According to r2SCAN meta-GGA, hexagonal intermetallic Hf3Mn2In3 in P-62m, No. 189 has a formation energy from the elements of -0.18 eV atom⁻¹.
According to r2SCAN meta-GGA, monoclinic lutetium beryllium silicide (Lu3Be2Si4) in C2/m, No. 12 has a formation energy from the elements of -0.67 eV atom⁻¹.
At the r2SCAN meta-GGA level, TbReB4 in Pbam shows a formation energy from the elements of -0.65 eV atom⁻¹.
At the r²SCAN+U level, Li2ZnMnCl6 in R3 shows a formation energy from the elements of -1.69 eV atom⁻¹.
At the r2SCAN meta-GGA level, monoclinic zirconium niobium gold carbide (Zr4Nb2Au3C3) in C2/c, No. 15 shows a formation energy from the elements of -0.69 eV atom⁻¹.
According to r2SCAN meta-GGA, triclinic intermetallic Pd4Au2Sn in P1, No. 1 has a formation energy from the elements of -0.28 eV atom⁻¹.
At the r²SCAN+rVV10 level, monoclinic intermetallic InGaBi in P2_1/m, No. 11 shows a formation energy from the elements of 0.06 eV atom⁻¹.
At the r2SCAN meta-GGA level, monoclinic sodium magnesium plutonium sulfide (Na3MgPu2S6) in C2/m, No. 12 shows a formation energy from the elements of -1.77 eV atom⁻¹.